DFT results

- TiB2 in P6/mmm, Cl migration by the interstitial mechanism, at the highest saddle for diffusion within the (001) plane, Cl next to 4 B and 2 Ti: DFT (r2SCAN) lower Cl vibrational frequency ħω normal to the jump path in a rigid host lattice 48 meV, vibrational quantum of Cl for the higher of two modes orthogonal to the reaction coordinate (rigid host) 81 meV
- vanadium nitride (VN) in #187, chlorine interstitial migration, Cl substitutional on a N site by kick-out in the ground state, highest saddle of [001] migration, Cl coordinated by 2 N + 3 V, host N atoms off their lattice sites: DFT (r2SCAN) smallest ħω of the three localized Cl modes in a rigid host lattice 59 meV, Cl vibrational energy ħω (middle of three modes, frozen host lattice) 59 meV, highest of the three localised-mode energies of chlorine (frozen host) 69 meV